At the PBE0-D3(BJ)/SMD//B3LYP-D4 with no outer waters level, the aqueous conversion of [Y(C2H3O2)2(H2O)5]⁺ (tricapped trigonal prismatic, singlet, ligand bound by 4 carboxyl O) to [Y(C2H3O2)2(H2O)4]⁺ (dodecahedral, singlet, ligand bound by 4 carboxyl O) (balanced by liquid water; ligand, in any protonation state: acetate) (remark: not checked against measurements) shows a standard ΔG at 25 °C of -6.8 kJ mol⁻¹.
According to ωB97M-V/SMD//B3LYP-D4 with no outer waters, the aqueous conversion of [Hf(C4H3O6)(H2O)5]⁺ (dodecahedral, singlet, ligand bound by 1 alcohol O and 2 carboxyl O, protonated at alcohol O) to [Hf(C4H4O6)(OH)(H2O)4]⁺ (pentagonal bipyramidal, singlet, ligand bound by 1 alcohol O and 1 carboxyl O, protonated at alcohol O and carboxyl O) (balanced by liquid water; ligand, in any protonation state: L-tartrate) (remark: not checked against measurements) has a standard ΔG at 25 °C of 6.1 kJ mol⁻¹.